First-principles data

cubic boron arsenide (space group F-43m) (under equibiaxial tensile strain in the (100) plane, relaxed along the normal) was studied in DFT-r2SCAN, where its separation of the boron–arsenic neighbours most extended by the load when biaxially strained by 0% equals 2.072 Å, its separation of the boron–arsenic neighbours most extended by the load when biaxially strained by 0.8% equals 2.081 Å, its separation of the boron–arsenic neighbours most extended by the load when biaxially strained by 2% equals 2.094 Å, its separation of the boron–arsenic neighbours most extended by the load when biaxially strained by 4% equals 2.116 Å, its separation of the boron–arsenic neighbours most extended by the load when biaxially strained by 6% equals 2.138 Å and its separation of the boron–arsenic neighbours most extended by the load when biaxially strained by 8% equals 2.160 Å.